trigonal RbMgInCl<sub>6</sub> [P312]
functional: r2SCAN+rVV10
electron density of states mass: 0.82 m_e
effective density of conduction states at 300 K: 1.9e+19 per cm³
distance to the next conduction band: 2.35 eV
hole mass: 6.7 m_e
hole density of states mass: 22 m_e
effective density of valence states at 300 K: 2.5e+21 per cm³

hexagonal Sr<sub>3</sub>OsN<sub>3</sub> [P6<sub>3</sub>/m]
functional: DFT-r2SCAN
electron density of states mass: 6.3 m_e
effective density of conduction states at 300 K: 3.9e+20 per cm³
distance to the next conduction band of its spin: 0.00 eV
hole mass: 0.35 m_e
hole density of states mass: 0.27 m_e
effective density of valence states at 300 K: 3.6e+18 per cm³

rhombohedral Tl<sub>2</sub>CdSnBr<sub>6</sub> [R3]
functional: r2SCAN+rVV10
electron density of states mass: 0.82 m_e
effective density of conduction states at 300 K: 1.9e+19 per cm³
distance to the next conduction band: 1.53 eV
hole mass: 0.92 m_e
hole density of states mass: 2.7 m_e
effective density of valence states at 300 K: 1.1e+20 per cm³

cubic Sr<sub>2</sub>BiScO<sub>6</sub> [Fm-3m]
functional: DFT-r2SCAN
electron density of states mass: 1.1 m_e
effective density of conduction states at 300 K: 3e+19 per cm³
distance to the next conduction band: 3.10 eV
hole mass: 2.0 m_e
hole density of states mass: 5.8 m_e
effective density of valence states at 300 K: 3.5e+20 per cm³

hexagonal FeAsO<sub>4</sub> [P6<sub>4</sub>22]
functional: r2SCAN+U
electron density of states mass: 23 m_e
effective density of conduction states at 300 K: 2.7e+21 per cm³
distance to the next conduction band of its spin: 0.00 eV
hole mass: 4.6 m_e
hole density of states mass: 3.1 m_e
effective density of valence states at 300 K: 1.3e+20 per cm³

cubic AuPF<sub>6</sub> [Fm-3m]
functional: DFT-r2SCAN
electron density of states mass: 0.73 m_e
effective density of conduction states at 300 K: 1.6e+19 per cm³
hole mass: 6.9 m_e
hole density of states mass: 21 m_e
effective density of valence states at 300 K: 2.5e+21 per cm³
distance to the next valence band: 0.00 eV

triclinic C<sub>7</sub>H<sub>18</sub>Br<sub>2</sub>N<sub>4</sub>OPdS [P-1]
functional: r2SCAN+rVV10
electron density of states mass: 7.5 m_e
effective density of conduction states at 300 K: 5.2e+20 per cm³
distance to the next conduction band: 0.03 eV
hole mass: 19 m_e
hole density of states mass: 13 m_e
effective density of valence states at 300 K: 1.1e+21 per cm³

C10H18N2NiO8 [P21/c]
functional: r2SCAN+rVV10
electron density of states mass: 7.2 m_e
effective density of conduction states at 300 K: 4.9e+20 per cm³
distance to the next conduction band of its spin: 0.00 eV
distance to the conduction bottom of the other spin: 0.30 eV
hole mass: 2.0 m_e
hole density of states mass: 2.4 m_e